First-principles data

With DFT-PBE, we obtain for trigonal Sm2NbN3 in P-3m1 a volume of 13.9 Å³/atom. With r2SCAN+D3, we obtain for trigonal Ta3SI4Br3 in P3m1 a volume of 28.0 Å³/atom. Calculations on cubic LiBaGaF6 in F-43m with DFT-PBE yield a volume of 14.3 Å³/atom. Calculations on tetragonal Cs3InH6 in I4/m with DFT-r2SCAN yield a volume of 21.8 Å³/atom.